Simulation summary

Compound	Symmetry	System	Method	Remark	Result
aqueous reaction HF + H14OSi9 (SMILES O[Si]12[SiH2][SiH]3[SiH2][SiH]([SiH2][SiH]1[SiH2]3)[SiH2]2) → H15FOSi9 (SMILES O[Si]1(F)[SiH2][SiH]2[SiH2][SiH2][SiH2][SiH]([SiH2]2)[SiH2]1)	-	purely implicit solvation in pure water, undissociated molecules at 1 M	LC-ωPBE-D3(BJ)/SMD//B3LYP-D4	checked against only a few measurements; the continuum hydrates HF too weakly	free-energy change ΔG from reactants to products at 25 °C -94.4 kJ/mol
α-quartz GeO2	P3121	interstitial Zn	hybrid DFT (HSE06)	a lower state may be missing; the host's gap may be too narrow; this method missed its lab check	(2+/0) charge transition level above the VBM 4.17 eV; (2+/0) charge transition level below the CBM 1.69 eV
gaseous IrH(CO)3	-	name: tricarbonylhydridoiridium	ωB97X-D3(BJ)	-	Ir–H interatomic distance 1.648 Å; distance from central Ir to ligand C 1.931 Å; smallest angle between two Ir–C bonds at the same Ir atom 97 deg; largest carbon–iridium–carbon bond angle 167 deg; minimum C-Ir-H angle 83 deg; max. bond angle C-Ir-H 180 deg
amorphous MoO3 with 4.1 OH/nm² (model of the native oxide on Mo)	-	reaction [C4H9O3P]H* + HfCl4 → [C4H9O3P]HfCl3* + HCl at a full inhibitor layer of butylphosphonic acid (bound by BuPO3H2 + OH* → PC4H10O3* + H2O; 3.4 per nm²), less one molecule per cell,, 1.46 nm² supercell, gas pressure 10 Pa	transition-state theory on rev-vdW-DF2//r2SCAN+rVV10	not checked against measurements; a structure isn't fully relaxed; from a constrained structure, not a true saddle; one patch of a glass that a learned potential made; the reference layer relaxed to a lower form; with estimated vibrations	base-10 logarithm of the unimolecular rate constant from the adsorbed state in s⁻¹ at 250 °C 8.5